DFT results

| compound | case | functional | remark | energy of the molecule beside the bond before it reacts (relative to the free gas and the empty glass) [eV] |
|---|---|---|---|---|
| non-crystalline SiO<sub>2</sub> of normal mass density from a bond-switching simulation | reaction Si-O + H2O → Si-OH + H-O of one molecule with one Si-O bond, at one 1.6 Å bond picked as typical, with the attacked Si bonded to 4 O, and the leaving O to 2 Si at an angle of 156° to the bond | r2SCAN on r2SCAN+rVV10 geometries | not checked against measurements; the glass is a bond-switching model | -0.35 |